Simulation summary

## SnSi₇ (space group P-4m2)
r2SCAN results
C33: 150.2 GPa
C44: 71.36 GPa
Poisson's ratio (Voigt–Reuss–Hill average): 0.220
Vickers hardness HV from an empirical formula: 9.107 GPa
longitudinal sound velocity vl (polycrystalline): 7.462 km s⁻¹
transverse sound velocity vt of the polycrystalline aggregate: 4.472 km s⁻¹